Calculated properties

r2SCAN predicts that Pd17Ba2 (No. 166) has an Im ε_inter at ħω = 0.5 eV of 93, an Im ε_inter at ħω = 0.75 eV of 58, an Im ε_inter at ħω = 1 eV of 41, an Im ε_inter at ħω = 1.25 eV of 31, an Im ε_inter at ħω = 1.5 eV of 25 and an Im ε_inter at ħω = 2 eV of 17.

r2SCAN gives Al3Pd2Sc2 (No. 12) an Im ε_inter at ħω = 3 eV of 9.0 and an Im ε_inter at ħω = 5 eV of 9.3.

r2SCAN predicts that RhAu6Zn12 (R-3m) has an Im ε_inter at ħω = 0.5 eV of 67, an Im ε_inter at ħω = 0.75 eV of 73, an Im ε_inter at ħω = 1 eV of 47, an Im ε_inter at ħω = 1.25 eV of 40, an Im ε_inter at ħω = 1.5 eV of 35 and an Im ε_inter at ħω = 2 eV of 29.

r2SCAN predicts that La2Ge2Si (No. 12) has an Im ε_inter at ħω = 0.5 eV of 47, an Im ε_inter at ħω = 0.75 eV of 36, an Im ε_inter at ħω = 1 eV of 29, an Im ε_inter at ħω = 1.25 eV of 25, an Im ε_inter at ħω = 1.5 eV of 25 and an Im ε_inter at ħω = 2 eV of 18.

r2SCAN gives Hf4GeAs (No. 124) an Im ε_inter at ħω = 3 eV of 15 and an Im ε_inter at ħω = 5 eV of 9.9.

r2SCAN predicts that Mg4Zn3 (R-3) has an Im ε_inter at ħω = 0.5 eV of 137, an Im ε_inter at ħω = 0.75 eV of 109, an Im ε_inter at ħω = 1 eV of 75, an Im ε_inter at ħω = 1.25 eV of 34, an Im ε_inter at ħω = 1.5 eV of 19 and an Im ε_inter at ħω = 2 eV of 18.

r2SCAN predicts that Au3Y2Si (No. 69) has an Im ε_inter at ħω = 0.5 eV of 45, an Im ε_inter at ħω = 0.75 eV of 55, an Im ε_inter at ħω = 1 eV of 44, an Im ε_inter at ħω = 1.25 eV of 27, an Im ε_inter at ħω = 1.5 eV of 16 and an Im ε_inter at ħω = 2 eV of 10.

r2SCAN+U predicts that AgCu3Ni4O12 (Im-3) has an Im ε_inter at ħω = 0.5 eV of 43, an Im ε_inter at ħω = 0.75 eV of 30, an Im ε_inter at ħω = 1 eV of 19, an Im ε_inter at ħω = 1.25 eV of 13, an Im ε_inter at ħω = 1.5 eV of 12 and an Im ε_inter at ħω = 2 eV of 7.3.